Task: estimate the r2SCAN+rVV10 result for the removal of one surface atom as In(g) on initially bare InP(110), after adsorbing 10.9 F per nm² (1.47 nm² cell) (remark: not checked against measurements; a rebuilt layer, which a real surface needn't reach; an upper bound).
Answer: energy of removal at the most favourable site found, using surface ligands where any are needed 5.19 eV

Q: What does RPBE//r2SCAN+rVV10 give for the removal of one surface atom as ZrF4(g) on OH-covered m-ZrO₂(-111) with 4.5 nm⁻² bridge-bonded OH, after one-for-one F-for-OH exchange of 4.5 OH nm⁻² (1.33 nm² cell) (remark: not checked against measurements; an upper bound)?
A: The energy of removal at the most favourable site found, using surface ligands where any are needed is 4.30 eV.

Q: What does r2SCAN+rVV10 give for the removal of one surface atom as GaBr3(g) on rearranged bare (010) surface of β-Ga₂O₃ after bromine replaces 2.9 oxygen atoms per square nanometer in a ratio of 2 Br to one O (1.37 nm² cell) (remark: not checked against measurements; a rebuilt layer, which a real surface needn't reach; an upper bound)?
A: The energy of removal at the most favourable site found, using surface ligands where any are needed is 3.86 eV.

Q: What does rev-vdW-DF2//r2SCAN+rVV10 give for the removal of one surface atom as ZnF2(g) on rearranged form of fluorinated wurtzite ZnO(10-10), with F, after replacing 1.5 O per nm² by 2 F each (1.34 nm² cell) (remark: not checked against measurements; a rebuilt layer, which a real surface needn't reach; an upper bound)?
A: The energy of removal at the most favourable site found, using surface ligands where any are needed is 2.57 eV.

Task: estimate the r2SCAN+rVV10 result for the removal of one surface atom as CuH(g) on initially bare Cu(110), after adsorbing 2.8 H per nm² (0.72 nm² cell) (remark: not checked against measurements; an upper bound).
Answer: energy of removal at the most favourable site found, using surface ligands where any are needed 4.10 eV

Q: What does r2SCAN+rVV10 give for the removal of one surface atom as H2O(g) on a-SiO₂ (free OH termination) + 0.7 HCl(ads)/nm² in a rearranged geometry (1.45 nm² cell) (remark: not checked against measurements; a rebuilt layer, which a real surface needn't reach; an upper bound; one patch of a glass that a learned potential made)?
A: The energy of removal at the most favourable site found, using surface ligands where any are needed is 4.75 eV.

Q: What does r2SCAN+rVV10 give for the removal of one surface atom as AlBr(g) on initially bare Al(110), after adsorbing 6.7 Br per nm² (0.90 nm² cell) (remark: not checked against measurements; an upper bound)?
A: The energy of removal at the most favourable site found, using surface ligands where any are needed is 2.65 eV.

Task: estimate the r2SCAN+rVV10 result for the removal of one surface atom as Ag(g) on bare silver (111) facet (0.86 nm² cell) (remark: not checked against measurements; an upper bound).
Answer: energy of removal at the most favourable site found, using surface ligands where any are needed 3.88 eV

Q: What does rev-vdW-DF2//r2SCAN+rVV10 give for the removal of one surface atom as H2O(g) on α-Al₂O₃(0001) (initially bare) at a coverage of 7.3 HF/nm² (1.37 nm² cell) (remark: not checked against measurements; a rebuilt layer, which a real surface needn't reach; an upper bound)?
A: The energy of removal at the most favourable site found, using surface ligands where any are needed is 1.52 eV.

Task: estimate the RPBE//r2SCAN+rVV10 result for the removal of one surface atom as GaF3(g) on F-substituted GaN(0001) (2.9 OH replaced per nm², top Ga initially 75% OH-capped and 25% H₂O-capped) (1.05 nm² cell) (remark: not checked against measurements; an upper bound; the polar slab has an unscreened field; the starting surface has a lower form).
Answer: energy of removal at the most favourable site found, using surface ligands where any are needed 5.57 eV

Q: What does rev-vdW-DF2//r2SCAN+rVV10 give for the removal of one surface atom as NiF2(g) on initially bare NiAl(110), after adsorbing 8.7 F per nm² (0.92 nm² cell) (remark: not checked against measurements; a rebuilt layer, which a real surface needn't reach; an upper bound)?
A: The energy of removal at the most favourable site found, using surface ligands where any are needed is 7.72 eV.

Task: estimate the HSE06//r2SCAN+rVV10 result for the removal of one surface atom as GeBr3(g) on initially bare Si0.5Ge0.5(100), with buckled dimers (p(2×2)), after adsorbing 13.1 Br per nm² (1.23 nm² cell) (remark: not checked against measurements; a rebuilt layer, which a real surface needn't reach; an upper bound; one random arrangement of the alloy).
Answer: energy of removal at the most favourable site found, using surface ligands where any are needed 1.25 eV